Simulation summary

1. CoAsO₄ in #10: mBEEF (remark: doubtful: it includes the strain energy of another functional's geometry) formation energy per atom -1.39 eV atom⁻¹
2. MgTi₆S₂ in #189: DFT (PBEsol) formation energy per atom -0.54 eV atom⁻¹